First-principles data

r2SCAN+rVV10 predicts that BaTeSe<sub>3</sub> (011) [Pnma, #62] (terminated by half a layer of Te, with Se beneath) has a direction-averaged surface stress (tensile positive) of 0.6 N/m.
HSE06 on a learned potential's paths predicts that Ag<sub>i</sub> diffusion in wurtz-stannite Ag<sub>2</sub>CdSiS<sub>4</sub> (ion charge: 1, path: the easiest) has a diffusion energy barrier of 0.21 eV.
DD-RSH-CAM predicts that a vacant oxygen site in scheelite-type barium tungsten oxide [I4<sub>1</sub>/a, #88] (remark: further charges may be stable) has a (2+/0) thermodynamic transition level above the valence band edge of 4.67 eV and a (2+/0) thermodynamic transition level below the conduction band edge of 3.59 eV.
r2SCAN+U+rVV10 gives MnSn<sub>2</sub>Br<sub>6</sub> [C2/m, #12] an absolute local spin moment on Mn including SOC of 4.53 μB.